m-zirconium dioxide, magnesium–fluorine defect pair (Mg<sub>Zr</sub>–F<sub>O</sub>), charge 0, spin 1/2, on the O site with 3 Zr at a mean 2.09 Å, about C1 symmetry, nucleus: Zr with 7 O at 2.05 to 2.25 Å, 2.25 Å from the atom with the most spin by r2SCAN on HSE06 geometries (remark: this charge is never the stable one; the isotropic part lacks core polarization; in a test radical the isotropic part was over 25% off the all-electron value) -> axial ⁹¹Zr hyperfine coupling b (A∥ = a + 2b) 0.36 MHz